Computed values

crystal, system, functional, remark, "minimum eigenvalue of ΔPij = Pij(saddle) − ⟨Pij(ground state)⟩, averaged over orientations, P being the elastic dipole tensor (positive for expansion) [eV]", "intermediate principal component of the activation elastic dipole, saddle point minus orientation-averaged ground state (positive if it expands the crystal) [eV]", largest principal value of the saddle-point elastic dipole tensor relative to the orientationally averaged ground-state dipole tensor (positive for lattice expansion) [eV]
Nb (niobium), "H_i migration, path: the lowest for long-range travel", PBEsol, an unconfirmed saddle; this method missed its lab check, -1.7, -0.3, 2.3